* hydroxylated α-cristobalite SiO2(101) (single silanols, 4.9 OH/nm²), F atom (in F4HOW; bonded to W; one of 4 alike) of the adsorbed product of the step O-WF5* + H2O → O-WF4(OH)* + HF (earlier: WF6 binds at O-H and loses F as HF), coverage = 0.61/nm2: r2SCAN ΔSCF on r2SCAN+rVV10 geometries (remark: not checked against measurements; the product may have lower forms; less sure, as electrons probably drifted into a level that the hole pulls down) F 1s binding energy minus that of F bonded to W in gaseous WF6 -2.08 eV, final-state component ΔE_final of the F 1s shift from F bonded to W in WF6 gas -0.81 eV
* amorphous InGaZnO4 (cooled at 270 K/ps), In atom (bonded to 5 O and 1 H; to 6 O without the defect; 2.31 Å from the defect) at an O vacancy holding two H (charge 0; as two H on metals; the missing O was bonded to 2 In, 1 Ga and 1 Zn; nearest metals Ga at 1.8 Å, In at 2.2 Å, In at 2.3 Å, Zn at 2.3 Å and In at 3.6 Å): r2SCAN (remark: such values missed their lab check, which had only other elements; a learned potential made the glass) C_Q (e²qQ/h) of ¹¹⁵In 224 MHz, asymmetry parameter of the nuclear quadrupole interaction 0.23
* step in which adsorbed CH3C and adsorbed O react to give adsorbed CH2C and adsorbed OH on Mo(321): optB88-vdW//rev-vdW-DF2 (remark: the same calculation in rev-vdW-DF2 missed its lab check) activation energy Ea (reference: reactants adsorbed separately) 1.25 eV
* amorphous Si2N2O (1.7 NH2/nm², 3.4 OH/nm², 3.4 NH/nm²), tetrakis(ethylmethylamido)hafnium adsorbed, cell footprint 1.18 nm², gas pressure set to 10 Pa: transition-state theory on rev-vdW-DF2//r2SCAN+rVV10 (remark: not checked against measurements; crowded by its periodic images; one patch of a glass that a learned potential made; the slab has a lower form) log10 θeq of the intact molecule at 250 °C, neglecting reactions -8.4
* monoclinic P21/c ZrO2 with 6.25% of the cation sites substituted by Mo and 3.12% left vacant for charge compensation, 0 GPa, Zr29Mo2O64 quasirandom supercell, single configuration: HSE06 on r2SCAN+rVV10 geometries (remark: not checked against measurements) theoretical bandgap energy (counting any defect levels) 3.21 eV
* SiCl3N(CH3)2(ads) → N(CH3)2(ads) + SiCl3(ads) on TaSi2(10-12) with Si termination: rev-vdW-DF2 (remark: this method missed its lab check) transition-state energy relative to the adsorbed reactant 1.18 eV, Ea,app (from the gas-phase reactant) 0.45 eV
* wurtzite GaN [P63mc], vacancy of Ga, charge 0, spin 3/2, about C3v symmetry, nucleus: Ga with 4 N at 1.95 to 1.96 Å, 3.56 Å from the atom with the most spin, mean of 3 alike: HSE06 ⁶⁹Ga quadrupole coupling constant 2.44 MHz, nuclear quadrupole coupling asymmetry η 0.59, ∫(ρ↑ − ρ↓) dV over the atom's Voronoi cell -0.001 electrons, l = 1 component of the spin population in the atom's PAW sphere -0.001 electrons
* C interstitial in the (211) twin boundary of WSi2 with the C11b structure, one segregated atom for every 0.85 nm² of boundary: RPBE (remark: not checked against measurements) segregation energy for the energetically preferred site, interstitial solute in bulk WSi2 as reference (negative = stable segregation) -2.43 eV